DFT results

SnNi$_{4}$SiO$_{8}$ (F$\bar{4}$3m), ↑↑↓↓ spin order by DFT (PBEsol) → theoretical band gap 0.59 eV
Mn2B (I4/mcm), +3% uniaxial strain along [100], other dimensions held by BEEF-vdW → theoretical band gap 0.00 eV; vs experiment: unstrained Mn2B (phase not stated): band gap 0 eV (a metal, no gap)
CoRuMoNb (F$\bar{4}$3m), +2.4% [111] uniaxial strain by AM05 → theoretical band gap 0.00 eV
C$_{10}$H$_{8}$As$_{3}$O$_{6}$Nb (C2) by r2SCAN+D3(BJ)-ATM → theoretical band gap 1.78 eV